low-density a-InGaZnO4 (ρ = 4.75 g/cm³), Ga atom (bonded to 4 O; 3.26 Å from the defect) at interstitial H (charge -1; as H on metal; nearest metals Zn at 1.7 Å, In at 2.1 Å, Zn at 2.9 Å, In at 2.9 Å and Ga at 3.3 Å) by HSE06 on r²SCAN geometries (remark: such values missed their lab check; a learned potential made the glass; usually not the lowest form at this charge) -> ⁷¹Ga quadrupolar coupling constant C_Q -8.1 MHz